Computed values

Task: estimate the HISS result for the (101) surface of Y8InSe4 in I4/m (3.8 Å film).
Answer: workfunction 3.25 eV

Task: estimate the DFT-r2SCAN result for a neutral Sc-on-Au antisite in ScPdAuAg in I-4m2 (32-atom cell).
Answer: mean radial shift ⟨Δr⟩ of the defect's first neighbours (negative if inward) 0.019 Å and largest atomic shift in the host crystal 0.163 Å

Task: estimate the DFT-HSE06 result for a neutral Al vacancy (site 1 of 6) in Al6AsSb5 in Cm (48-atom cell, μ_i = μ_i(pure element)) (remark: doubtful: it includes the strain energy of another functional's geometry).
Answer: defect formation energy 3.39 eV

Q: What does DFT-HSE06 give for Hf5Mn4Ru in P4/mmm?
A: The computed VBM–CBM gap is 0.00 eV.

Task: estimate the DFT-PBEsol result for a neutral Ba vacancy in In2BaO4 in Fd-3m (28-atom cell, μ_i = μ_i(pure element)).
Answer: defect formation energy 8.45 eV

Q: What does PET-MAD-S 1.6 (machine-learned potential) give for Hf5Se4 in I4/m?
A: The Hill-averaged shear modulus G_H is 45.23 GPa, the Young's modulus (Voigt–Reuss–Hill average) is 115.2 GPa, the elastic stiffness constant C11 is 118.2 GPa, the elastic stiffness constant C12 is 73.58 GPa, the elastic stiffness constant C13 is 53.67 GPa and the elastic stiffness constant C33 is 168.1 GPa.

Q: What does HSEsol give for Pb substituting for Ga (4-fold site) in In4Ga2N5As in P1 (1 in 4)?
A: The density of states N(E) averaged over approximately E_F ± 0.4 eV is 0.036 states/eV per atom.

Task: estimate the optB86b-vdW result for a neutral Sb vacancy (site 2 of 3) in InSb3S2Te4 in P1 (30-atom cell, μ_i = μ_i(pure element)) (remark: doubtful: it includes the strain energy of another functional's geometry).
Answer: defect formation energy 1.77 eV

Task: estimate the HSE06@PBE result for a sheet of ordered In0.5Al0.5S0.75Se0.25 (remark: doubtful).
Answer: IP 6.71 eV

Task: estimate the r2SCAN+SOC result for YKTe2 in R-3m.
Answer: cell volume per atom 35.7 Å3/atom

Task: estimate the DFT-PBEsol result for MnB4 (manganese tetraboride) in Pnnm.
Answer: magnetic moment 0.11 μ_B/atom

Task: estimate the DFT-r2SCAN result for the (10-11) face of Cr7Nb6 in R-3m (film thickness 4.2 Å).
Answer: average nearest-neighbour interatomic distance 2.322 Å, geometric slab thickness excluding atomic radii 3.445 Å and minimum atomic pair distance r_min 2.128 Å

Task: estimate the DFT-PBEsol result for the (100) surface of BaMnRhP2 in I-4m2 (3.9 Å film).
Answer: density of states N(E) averaged over approximately E_F ± 0.2 eV 0.710 states/eV per atom, near-E_F spin polarization -24.44 % and maximum site-projected spin moment 3.082 μB

Task: estimate the MACE-MPA-0 (machine-learned potential) result for Fe at the Co position in PtCo2Y5 in Fmmm (1 in every 8 substituted).
Answer: substitution energy E_sub 0.55 eV

Q: What does DFT (LDA) give for the (111) face of Ga3Y in Pm-3m (film thickness 14.6 Å)?
A: The workfunction is 4.00 eV.

Q: What does DFT-HSE06 give for AlRh9V2 in P4/mmm?
A: The density of states N(E) averaged over approximately E_F ± 0.4 eV is 0.504 states/eV per atom.

Q: What does r2SCAN+SOC give for the (100) face of InIr in C2/m (film thickness 12.0 Å) (remark: doubtful: it includes the strain energy of another functional's geometry)?
A: The surface formation energy is 1.56 J m⁻².

Task: estimate the DFT-PBEsol result for a neutral S vacancy (next to 1 Hf and 2 V) in a sheet of Hf2VS4Te2 (27-atom cell, from the pure elements) (remark: doubtful).
Answer: defect formation energy 1.93 eV

Task: estimate the HISS result for a sheet of ordered PdSe0.5S1.5 in Pc (number of layers: 1).
Answer: computed E_g (direct) 2.628 eV

Task: estimate the r2SCAN+SOC result for RuIr3Si2 in Pmc21.
Answer: density of states N(E) averaged over approximately E_F ± 0.4 eV 0.490 states/eV per atom

Task: estimate the DFT-PBEsol result for the (100) surface of MnPtCu2 in I4/mmm (5.5 Å film).
Answer: workfunction 4.69 eV

Task: estimate the PET-OMat-S (machine-learned potential) result for the (110) face of CdBeSe2 in I-42d (film thickness 6.0 Å).
Answer: surface formation energy 0.36 J m⁻²

Task: estimate the DFT (LDA) result for a neutral Sb vacancy (site 1 of 5) in Ga8As3Sb5 in Pm (32-atom cell, from the pure elements) (remark: doubtful: it includes the strain energy of another functional's geometry).
Answer: defect formation energy 2.75 eV

Task: estimate the DFT-PBEsol result for ordered MgSe0.5Te0.5 in I-42d.
Answer: bulk modulus K 42 GPa

Q: What does DFT-HSE06 give for a neutral Al-on-vanadium antisite in Al3V2 in C2/m (V-rich case, periodic cell with 30 atoms) (remark: doubtful: it includes the strain energy of another functional's geometry)?
A: The defect formation energy is 1.47 eV.

Q: What does SevenNet-l3i5+D3(BJ) (machine-learned potential) give for the (100) face of ordered BaSe0.5Te0.5 in Pmmn (film thickness 11.9 Å)?
A: The surface formation energy is 0.65 J m⁻².

Q: What does DFT-HSE06 give for the (11-20) face of ZnMgSr in P-6m2 (film thickness 9.6 Å)?
A: The density of states N(E) averaged over approximately E_F ± 0.2 eV is 0.770 states/eV per atom.

Task: estimate the DFT-HSE06 result for the (11-20) surface of IrCo2Ni in P-6m2 (3.9 Å film) (remark: doubtful: it includes the strain energy of another functional's geometry).
Answer: surface formation energy 2.03 J m⁻²

Q: What does DFT-HSE06 give for Si6CGe5 in C222?
A: The computed maximum gap around the Fermi energy is 0.602 eV and the computed HOMO-LUMO energy gap ΔE_HL is 0.602 eV.

Q: What does r2SCAN+D3(BJ)-ATM give for the (0001) face of SnPd2Ti2 in R-3m (film thickness 9.5 Å)?
A: The density of states N(E) averaged over approximately E_F ± 0.2 eV is 0.532 states/eV per atom, the near-E_F spin polarization is 32.83 % and the maximum site-projected spin moment is 0.820 μB.

Q: What does DFT-PBEsol give for Zn at the Co position in CoFeMn6 in P4/mmm (1 in every 4 substituted) (remark: doubtful)?
A: The density of states N(E) averaged over approximately E_F ± 0.4 eV is 1.134 states/eV per atom, the near-E_F spin polarization is 8.61 %, the net μ_spin per cell is 3.457 μB and the maximum site-projected spin moment is 1.725 μB.

Task: estimate the vdW-DF-cx result for ordered Cs0.375Na0.625Te in Cm (remark: doubtful: it includes the strain energy of another functional's geometry).
Answer: ΔH_mix relative to NaTe (Pbam) and CsTe (Pbam) 50.46 meV atom⁻¹